{"formula": "ZrSi2C3", "sg": "Imm2", "case": "under biaxial strain of -2.4% in the (100) plane", "xc": "PET-MAD-S 1.6 (machine-learned potential)", "volume per atom [Å^3/atom]": 11.7}